Calculated properties

Calculations on chalcopyrite CuFeS₂ (101) (S-terminated, with Fe, S and Fe beneath, from the bulk band edges) with DFT-HSE06 yield an electron affinity of 5.2 eV.